Computed values

HgGaCl (P3m1) by TM => electron effective mass 0.34 electron masses